Ti4AgCu3Al4 (Amm2, #38), neutral Cu vacancy defect (site 2 of 2), 36-atom simulation cell, with respect to the elemental phases by DFT (r2SCAN) => E_f 1.62 eV
LiMnBO3 (P-6, #174), neutral O vacancy defect (site 3 of 3), 36 atoms per supercell by DFT (PBEsol) (remark: not the ground state) => total spin moment per cell 30 μ_B, largest local spin magnetic moment μ_spin 4.218 μ_B
In2Al6AsSb7 (P3m1), S substituting for Sb (site 6 of 7), 1 in 28 by optPBE-vdW (remark: doubtful: the moment doesn't fit the electron count, so bands are partly filled on this k-mesh) => computed HOMO-LUMO energy gap ΔEHL 0.000 eV
YScNb2O8 (I-4, #82) by hybrid DFT (HSE06) (remark: doubtful: it includes the strain energy of another functional's geometry) => ΔH_mix relative to YNbO4 (I41/a) and ScNbO4 (I41/a) 13.30 meV atom⁻¹
Pb4S3Se (Pmmn), (010) surface, 9.0 Å film by hybrid DFT (HSE06) => VBM depth below vacuum 4.79 eV
YGa5Al (P4/mmm, #123), neutral Ga antisite on the Y site, 28-atom simulation cell, with respect to the elemental phases by hybrid DFT (HSE06) (remark: doubtful: it includes the strain energy of another functional's geometry) => E_f 2.64 eV
In2PSb (P2_1/m, #11), (010) surface, film thickness 11.0 Å by DFT (PBEsol) => DOS within ~0.2 eV of EF 0.404 states/eV per atom
zinc-blende FeN by hybrid DFT (HSE06) => computed Eg 0.00 eV